At the r2SCAN level, TlUVO6 in C2 shows an electrons per atom (filled shells, Tl 6s) of 1.9, a band centre from the valence band top (filled shells, Tl 6s) of -2.20 eV, an electrons per atom (filled shells, Tl 6p) of 0.4, a band centre from the valence band top (filled shells, Tl 6p) of -2.81 eV, an electrons per atom (filled shells, U 6d) of 1.7 and a band centre from the valence band top (filled shells, U 6d) of -3.35 eV.

According to r2SCAN, LiBiF4 in I41/a has an electrons per atom (filled shells, Bi 6s) of 1.9, a band centre from the valence band top (filled shells, Bi 6s) of -7.08 eV, an electrons per atom (filled shells, Bi 6p) of 0.9, a band centre from the valence band top (filled shells, Bi 6p) of -4.16 eV, an electrons per atom (filled shells, F 2p) of 5.7 and a band centre from the valence band top (filled shells, F 2p) of -2.73 eV.

At the r2SCAN level, orthorhombic MgCu2P4 in Fddd, no. 70 shows an electrons per atom (filled shells, Cu 3d) of 9.7, a band centre from the valence band top (filled shells, Cu 3d) of -3.22 eV, an electrons per atom (filled shells, P 3p) of 3.9 and a band centre from the valence band top (filled shells, P 3p) of -4.55 eV.

At the r2SCAN level, monoclinic Zr2Cu in C2/m, no. 12 shows an electrons per atom (filled shells, Zr 4d) of 3.1, a band centre from the Fermi level (filled shells, Zr 4d) of -1.57 eV, an electrons per atom (filled shells, Cu 3d) of 9.6 and a band centre from the Fermi level (filled shells, Cu 3d) of -3.69 eV.

According to r2SCAN, BaCu2F8 in I-4 has an electrons per atom (filled shells, Ba 5p) of 6.0, a band centre from the valence band top (filled shells, Ba 5p) of -8.63 eV, an electrons per atom (filled shells, Cu 3d) of 8.8, a band centre from the valence band top (filled shells, Cu 3d) of -2.11 eV, an electrons per atom (filled shells, F 2p) of 5.6 and a band centre from the valence band top (filled shells, F 2p) of -2.01 eV.

According to r2SCAN, dreyerite (BiVO4) has an electrons per atom (filled shells, Bi 6s) of 1.8, a band centre from the valence band top (filled shells, Bi 6s) of -7.70 eV, an electrons per atom (filled shells, Bi 6p) of 1.1, a band centre from the valence band top (filled shells, Bi 6p) of -4.16 eV, an electrons per atom (filled shells, V 3d) of 2.9 and a band centre from the valence band top (filled shells, V 3d) of -3.35 eV.

At the r2SCAN level, orthorhombic Tm9Fe10Ge10 in Immm, no. 71 shows an electrons per atom (filled shells, Tm 5d) of 2.2, a band centre from the Fermi level (filled shells, Tm 5d) of -2.53 eV, an electrons per atom (filled shells, Fe 3d) of 6.7, a band centre from the Fermi level (filled shells, Fe 3d) of -2.69 eV, an electrons per atom (filled shells, Ge 4s) of 1.3 and a band centre from the Fermi level (filled shells, Ge 4s) of -9.07 eV.

At the r2SCAN+rVV10 level, La2NiCuBi4 in P-4m2 shows an electrons per atom (filled shells, La 5d) of 2.3, an electrons per atom (filled shells, La 4f) of 0.2, a band centre from the Fermi level (filled shells, La 4f) of -1.50 eV, an electrons per atom (filled shells, Ni 3d) of 9.0, a band centre from the Fermi level (filled shells, Ni 3d) of -1.37 eV and an electrons per atom (filled shells, Cu 3d) of 9.7.